First-principles data

AlGa2N3 in Imm2, +1% [010] uniaxial strain by PBEsol => average electron effective mass 0.21 mₑ